{"compound": "trigonal TlAgTeCl6", "space_group": "P312", "method": "r2SCAN+rVV10 shifted to the HSE06 gap", "refractive index perpendicular to the c axis at 589 nm": 2.24, "index of refraction for c-polarized light (589 nm)": 2.21}
{"compound": "orthorhombic CsMgZn3As2P", "space_group": "Pmm2", "method": "r2SCAN shifted to the HSE06 gap", "index of refraction along a at a wavelength of 589 nm": 3.38, "refractive index nb at 589 nm": 3.46, "index of refraction for c-polarized light (589 nm)": 3.23}
{"compound": "tetragonal LaIrBN", "space_group": "P4/nmm", "method": "DFT (r2SCAN)", "plasma energy ħω_p [eV]": 3.25, "root mean square (RMS) electron velocity on the Fermi surface [×10⁵ m/s]": 5.15, "resistivity–mean free path product (ρλ) [×10⁻¹⁶ Ω m²]": 26.2, "minimum unscreened plasma frequency [eV]": 3.12, "maximum plasma energy ħω_p [eV]": 3.31, "ρ × λ (best axis) [×10⁻¹⁶ Ω m²]": 24.1}
{"compound": "Ni12Al3Si", "space_group": "P4/mmm", "method": "DFT (r2SCAN)", "modulus of rigidity [GPa]": 104, "Young's modulus E [GPa]": 269, "Poisson's ratio": 0.29, "volumetric mass density [g/cc]": 7.80, "K [GPa]": 211, "universal anisotropy factor AU": 1.1}